Calculated properties

* Li4Pd3Ga (R-3m), (11-20) surface: r2SCAN meta-GGA surface energy 1.01 J/m²
* MgCd2ZnSe4 (I-4), Tl on Mg's site: r2SCAN+rVV10, against HSE06's band edges defect's donor level, below the conduction-band bottom 0.70 eV, defect's deepest level, from the nearer band edge 0.70 eV
* tellurantimony (antimony telluride): HSE06 hybrid DFT band gap of a free layer in HSE06 1.11 eV
* germanium ditelluride(103) (I4/mcm, tetragonal): r2SCAN+rVV10 (remark: perhaps lowered by a distortion) surface energy 0.17 J/m²
* AgHg2GaTe4 (silver mercury gallium telluride) (I-42m, tetragonal), start: HSE06: GW (G0W0@HSE06) calculated band gap 0.76 eV
* Y4Ga2N (yttrium gallium nitride) (I4/mmm, tetragonal): DFT (PBEsol) volume 22.6 Å³ per atom
* Mg3CdSe4 (magnesium cadmium selenide) (P-43m, cubic), As_Se: r2SCAN+rVV10, against HSE06's band edges defect's donor level, below the conduction-band bottom 2.45 eV, defect's acceptor level, above the valence-band top 1.32 eV, defect's deepest level, from the nearer band edge 1.32 eV
* Zr15TcO32 (P1): r2SCAN meta-GGA volume 11.8 Å³ per atom
* Ta18AlGe11 (C2): r2SCAN meta-GGA density 13.72 g/cm³, energy above competing phases 80 meV/atom, cohesive energy 6.65 eV/atom, states at Fermi level 0.55 per eV per atom
* AgMg2AlSe4 (silver magnesium aluminum selenide) (Pmn21, orthorhombic), (120) surface plane: r2SCAN meta-GGA surface energy 0.43 J/m²
* Cu2HgSnTe2Se2 (C2, monoclinic): r2SCAN meta-GGA volume 27.4 Å³ per atom
* Gd-Au-In compound GdAu2In (Fm-3m, cubic), (110) surface plane: RPBE adsorption energy of H by RPBE 0.07 eV, adsorption energy of CH3 by RPBE 1.02 eV, adsorption energy of H less that of CH3 by RPBE -0.95 eV
* Zr6O11 (zirconium oxide) (Pmm2, orthorhombic), H_i: the study of a defect (r2SCAN, against HSE06's band edges) defect's formation energy in mid-gap, under the growth that favours it -0.33 eV
* CaW2O6 (calcium tungsten oxide) (Pnma, orthorhombic): HSE06 hybrid DFT (remark: the magnetic order is undecided) largest atomic moment 0.22 μB, magnetisation 0.10 T, lead of parallel spins over the best other order 3 meV per magnetic atom
* MgBeSn2P4 (magnesium beryllium tin phosphide) (I-4, tetragonal), Bi_Sn: the study of a defect (r2SCAN, against HSE06's band edges) defect's formation energy in mid-gap, under the growth that favours it 1.47 eV, defect's formation energy in mid-gap on its cheapest site, under the growth that favours it 1.47 eV
* anticotunnite magnesium silicide, C_i: r2SCAN meta-GGA binding energy of one added C atom -1.76 eV, volume that one added C atom takes up 6.4 Å³, change of the cell's net moment with one C atom added 0.00 μB